Simulation summary

Formula; Symmetry; Method; Interband ε_2 at 0.5 eV; Interband ε_2 at 0.75 eV; Interband ε_2 at 1 eV; Interband ε_2 at 1.25 eV; Interband ε_2 at 1.5 eV; Interband ε_2 at 2 eV
La3Ag3Zn8; Immm; r²SCAN; 94; 81; 49; 32; 25; 18